Task: estimate the DFT-LDA result for ZnCd₃Te₄ (P-43m) (remark: doubtful: it includes the strain energy of another functional's geometry).
Answer: enthalpy of mixing ΔH_mix from the R3m end members ZnTe and CdTe 6.264 meV atom⁻¹